Simulation summary

crystal & case & method & remark & electron affinity χ [eV] \\
\hline
HfZrS$_2$Se$_2$ & sheet, in-plane ε$_{xx}$ = ε$_{yy}$ = -1% & optB86b-vdW & - & 5.3 \\
Al$_2$TeSe & sheet & PBEsol & doubtful & 3.8 \\